First-principles data

We ran HSEsol on SrTaH7 (space group P21/m) (at 3 GPa) and found that its calculated bandgap energy is 2.20 eV. We ran MACE-MPA-0 (machine-learned potential) on NaLiRu2Se6 (sodium lithium ruthenium selenide) (space group C2) (remark: without LO-TO splitting) and found that its maximum zone-center phonon frequency (no LO-TO splitting) is 323 cm-1. We ran DFT (r2SCAN) on the Co-Pt compound Co7Pt (space group Fm-3m) ((001) biaxial strain, ε_∥ = +3%, ε_⊥ = 0) and found that its N(E) within ~0.2 eV of E_F is 0.798 states/eV per atom, its spin polarisation near the Fermi level is -69.42 %, its largest local spin magnetic moment μ_spin is 2.036 Bohr magnetons and its mean in-plane normal stress in the tension-positive convention is 11.36 GPa. We ran DFT (PBEsol) on Bi2 O6 Te1 (space group Cmce) (3 GPa) and found that its strong-absorption onset (α = 10 μm⁻¹) is 2.641 eV, its power reflection coefficient at 589 nm is 22.20 %, its refractive index at 589 nm is 2.781, its extinction coefficient k at 589 nm is 0.046, its refractive index at 193 nm is 2.529 and its extinction coefficient k at 193 nm is 1.408. When VMn2Si (vanadium manganese silicide) (space group P4/mmm) (ε_biax = -1.5% in the (001) plane) is calculated with DFT-LDA, the N(E) within ~0.2 eV of E_F is 0.938 states/eV per atom, the mean Fermi velocity ⟨v_F⟩ is 2.469 10⁵ m/s and the largest local spin magnetic moment μ_spin is 0.002 Bohr magnetons. We ran DFT (PBEsol) on La2Ir3NiP4 (lanthanum iridium nickel phosphide) (space group P-4m2) (under +2.4% shear between [110] and [001]) and found that its N(E) within ~0.2 eV of E_F is 0.568 states/eV per atom, its ΔE vs. the undeformed cell is 2.772 meV per atom and its τ is 2.235 GPa. We ran DFT (r2SCAN) on B1 Ga1 P2 (space group R3m) (with the lattice vectors of GaBAs2) and found that its nearest-neighbor distance averaged over all atoms is 2.168 Å and its mean distance between the P site and its first-shell neighbors is 2.264 Å. When O1 Sc1 Si1 (space group R-3m) is calculated with DFT (r2SCAN), the strong-absorption onset (α = 10 μm⁻¹) is 1.601 eV, the power reflection coefficient at 589 nm is 35.40 %, the refractive index at 589 nm is 3.670, the extinction coefficient k at 589 nm is 0.957, the refractive index at 193 nm is 1.819 and the extinction coefficient k at 193 nm is 1.842. When Au1 Cu1 O2 Sb2 Se2 (space group P-4m2) is calculated with DFT (r2SCAN), the formation enthalpy is -0.56 eV atom⁻¹. We ran hybrid DFT (HSE06) on Ag3AlS4 (silver aluminum sulfide) (space group Amm2) and found that its calculated bandgap energy is 0.00 eV. When VSn2TaO8 (vanadium tin tantalum oxide) (space group Immm) is calculated with DFT (r2SCAN), the cell volume per atom is 11.6 Å³/atom. We ran DFT (r2SCAN) on Pb4Sn3Se2Te5 (space group R3m) and found that its a-axis length is 4.499 Å, its cell length c is 77.17 Å and its theoretical density is 7.294 g/cc. We ran DFT-LDA on Re5FeCo4 (space group P4/mmm) and found that its magnetic moment is 0.05 Bohr magnetons per atom. We ran r²SCAN+D3(BJ) on Pt3NiSe8 (space group R-3m) and found that its N(E) within ~0.4 eV of E_F is 0.199 states/eV per atom. When the Co-Ni-Pd compound Co4Ni3Pd (space group P2/m) is calculated with DFT (PBEsol), the formation enthalpy is 0.05 eV atom⁻¹. We ran rVV10 on C2 F6 Hg2 O6 S2 (space group P-1) (1.5 GPa) (remark: without LO-TO splitting) and found that its maximum zone-center phonon frequency (no LO-TO splitting) is 1173 cm-1.